formula	symmetry	theory	B_0 [GPa]
NaNiIO6	P312, #149	r2SCAN+U	70